Simulation summary

| compound | symmetry | case | method | result |
|---|---|---|---|---|
| AuIrS2 | R-3m | - | r2SCAN meta-GGA | directionally averaged hole effective mass (harmonic mean) 0.597 m_0 |
| Cs₂WO₂S₂ | C2/c | - | r²SCAN+rVV10+SOC | V/N 28 Å^3/atom |
| baddeleyite-type NbNO | P21/c | +1.5% biaxial strain in the (010) plane | OFR2 | elastic strain energy 6.317 meV per atom; mean in-plane normal stress in the tension-positive convention 6.549 GPa |
| ScMnCo₄ | F-43m | - | r²SCAN+rVV10 | DOS near E_F (about ±0.4 eV) 0.795 states/eV per atom; spin polarisation of the electronic states near the Fermi level -64.21 %; highest spin moment of any atom 3.848 μB |